First-principles data

When Be on B's site next to Mg on B's site in BN (space group F-43m) (charge -1, spin 1/2, about Cs symmetry, nucleus: B with 4 N at 1.49 to 1.58 Å, 1.49 Å from the atom with the most spin, mean of 2 alike) is calculated with HSE06 (remark: in a test radical the isotropic part was over 25% off the all-electron value), the isotropic ¹¹B hyperfine coupling a is -20.1 MHz and the axial ¹¹B hyperfine coupling b (A∥ = a + 2b) is 2.33 MHz.